Calculated properties

InSb2S4Cl (C2/m), Sn on Sb's site, site 4i at 0.45 0 0.22 by r²SCAN+rVV10 with HSE06 band edges (remark: further charges may be stable) => (+1/−1) level relative to the valence band maximum 0.69 eV, (+1/−1) level's depth below the conduction band minimum 1.51 eV